Computed values

[DFT-HSE06] oxygen vacancy complexed with hydrogen in the vicinity of the interface of amorphous Al2O3 with bixbyite-type In2O3(001), in bixbyite In2O3, 7.3 Å from interface 1 (remark: one site in one model; the passivant doesn't stay bonded at the defect; its depth differs with its charge; not checked against measurements): binding energy (positive if bound) relative to interstitial H 7.3 Å into the bixbyite In2O3 (Fermi level at the VBM of bixbyite In2O3) = -0.03 eV, binding energy (positive if bound) relative to interstitial H 7.3 Å into the bixbyite In2O3 (Fermi level at mid-gap of bixbyite In2O3) = -0.03 eV